DFT-PBEsol run on Cd3ZnSSe3 [Cm, monoclinic], +2% biaxial strain parallel to (001) finished: hole effective mass m_h* harmonically averaged over directions = 0.219 mₑ, strain energy = 4.053 meV atom⁻¹, half-trace of the in-plane stress tensor (compression negative) = 1.343 GPa
r2SCAN+D3(BJ) run on LiCuS [F-43m, cubic] finished: hole effective mass m_h* harmonically averaged over directions = 0.530 mₑ, arithmetic mean of the Voigt and Reuss shear moduli = 46.90 GPa, Young's modulus E in the Hill approximation = 117.2 GPa, elastic tensor component C11 = 128.6 GPa, elastic tensor component C12 = 52.59 GPa
DFT (LDA) run on MgY2Te4 [P-6m2], +2% biaxial strain in the (0001) plane finished: hole effective mass m_h* harmonically averaged over directions = 0.722 mₑ, strain energy = 6.898 meV atom⁻¹, half-trace of the in-plane stress tensor (compression negative) = 1.393 GPa
DFT (LDA) run on InAlS3 [P6_3/mmc, hexagonal] finished: hole effective mass m_h* harmonically averaged over directions = 0.767 mₑ
r2SCAN+SOC run on BaPbHf2O6 [P4/mmm, tetragonal], under biaxial strain of -2.4% in the (001) plane, other dimensions fixed finished: hole effective mass m_h* harmonically averaged over directions = 0.520 mₑ, strain energy = 24.24 meV atom⁻¹, half-trace of the in-plane stress tensor (compression negative) = -12.05 GPa
DFT (LDA) run on KScSn2O6 [Amm2, orthorhombic] finished: hole effective mass m_h* harmonically averaged over directions = 1.633 mₑ
DFT (LDA) run on Y2Sc2GaN5 [R3m, rhombohedral] finished: hole effective mass m_h* harmonically averaged over directions = 0.592 mₑ
DFT-r2SCAN run on HfZrGe2O8 [I-4], -3% biaxial strain in the (001) plane finished: hole effective mass m_h* harmonically averaged over directions = 1.486 mₑ, strain energy = 31.25 meV atom⁻¹, half-trace of the in-plane stress tensor (compression negative) = -16.11 GPa
PW91 run on ZrSn2SiO8 [P3m1, trigonal], keeping the TiSn2SiO8 lattice finished: hole effective mass m_h* harmonically averaged over directions = 3.227 mₑ
LDA (VWN) run on cubic Li3Bi [Fm-3m], -0.75% uniaxial strain along [111] finished: hole effective mass m_h* harmonically averaged over directions = 0.191 mₑ
r2SCAN+rVV10 run on Ga3SeS2 [C2/m, monoclinic], under biaxial strain of +1.6% in the (010) plane, other dimensions fixed finished: hole effective mass m_h* harmonically averaged over directions = 0.393 mₑ
SCAN run on Sr2GaNbO6 [P4/mmm, tetragonal] (remark: doubtful) finished: hole effective mass m_h* harmonically averaged over directions = 1.259 mₑ
PBE+D3 run on Cd2MgZnSe4 [P222_1, orthorhombic] finished: hole effective mass m_h* harmonically averaged over directions = 0.288 mₑ
mBJ run on HgZnSeTe [P3m1] finished: hole effective mass m_h* harmonically averaged over directions = 0.232 mₑ
PBEsol+D3(BJ) run on In4AlP5 [Cm] finished: hole effective mass m_h* harmonically averaged over directions = 0.188 mₑ
DFT-PBE run on LaBiGa2O6 [P4/mmm, tetragonal], at 9 GPa (remark: doubtful) finished: hole effective mass m_h* harmonically averaged over directions = 1.264 mₑ
DFT-r2SCAN run on Sr2HfSnO6 [I4/m] (remark: doubtful) finished: hole effective mass m_h* harmonically averaged over directions = 2.057 mₑ
DFT-r2SCAN run on InAlN2 [Cm], +3.6% uniaxial strain along [010] finished: hole effective mass m_h* harmonically averaged over directions = 0.510 mₑ, strain energy = 11.25 meV atom⁻¹, σ (uniaxial, tension positive) = 7.735 GPa
DFT (LDA) run on BaSrHf2O6 [P4/nbm] (remark: doubtful) finished: hole effective mass m_h* harmonically averaged over directions = 1.965 mₑ
DFT-PBE run on Cd4Zn2SeS5 [P3m1] finished: hole effective mass m_h* harmonically averaged over directions = 0.366 mₑ
PBE+D3(BJ) run on SnZnO2 [P4mm, tetragonal], at 1 GPa (remark: doubtful) finished: hole effective mass m_h* harmonically averaged over directions = 0.714 mₑ
LDA+U run on LiBiV4O12 [P-1], at 7.5 GPa (remark: doubtful) finished: hole effective mass m_h* harmonically averaged over directions = 0.795 mₑ
PBE+D3 run on InGaS2 [R3m, rhombohedral] finished: hole effective mass m_h* harmonically averaged over directions = 0.303 mₑ
PBEsol+SOC run on CsKBrI [P4mm] (remark: doubtful) finished: hole effective mass m_h* harmonically averaged over directions = 1.160 mₑ
WC run on zinc-blende gallium phosphide [F-43m, cubic] finished: hole effective mass m_h* harmonically averaged over directions = 0.201 mₑ; vs experiment: hole mass = 0.5 m_e (zincblende, 300 K)
r2SCAN+D3(BJ) run on magnesium titanate (MgTiO3) [P4mm, tetragonal] (remark: doubtful) finished: hole effective mass m_h* harmonically averaged over directions = 1.394 mₑ
RPBE run on LiLaTi2O6 [I-42m, tetragonal], at 3 GPa (remark: doubtful) finished: hole effective mass m_h* harmonically averaged over directions = 2.377 mₑ
PBE+D3(BJ) run on YTaBr2Cl6 [P1], +1% uniaxial strain along [001] (remark: doubtful) finished: hole effective mass m_h* harmonically averaged over directions = 2.479 mₑ
DFT-PBE run on MgSn5O6 [Cm, monoclinic], uniaxial strain ∥ [010]: +2.4% finished: hole effective mass m_h* harmonically averaged over directions = 1.154 mₑ, strain energy = 4.700 meV atom⁻¹, σ (uniaxial, tension positive) = 3.498 GPa
DFT-PBEsol run on In2AlN3 [P-3m1, trigonal], uniaxial strain ∥ [11-20]: +1.2% finished: hole effective mass m_h* harmonically averaged over directions = 0.628 mₑ, strain energy = 1.281 meV atom⁻¹, σ (uniaxial, tension positive) = 3.170 GPa
DFT-PBEsol run on Cu2Cd3P10 [R3m, rhombohedral], uniaxial strain ∥ [1-100]: -1% finished: hole effective mass m_h* harmonically averaged over directions = 0.309 mₑ, strain energy = 0.780 meV atom⁻¹, σ (uniaxial, tension positive) = -1.282 GPa
rev-vdW-DF2 run on In3Ga5Se6S2 [P3m1, trigonal], +2% biaxial strain parallel to (0001) (remark: doubtful: the gap is so narrow that the bands may be inverted) finished: hole effective mass m_h* harmonically averaged over directions = 0.103 mₑ